Computed values

Compound, Space group, Theory, Root-mean-square displacement of Ru along one axis at 0 K [Å], Root-mean-square displacement of Ir along one axis at 0 K [Å], Root-mean-square displacement of O along one axis at 0 K [Å]
orthorhombic IrRu₇O₁₆, "Immm, No. 71", r²SCAN, 0.028, 0.024, 0.050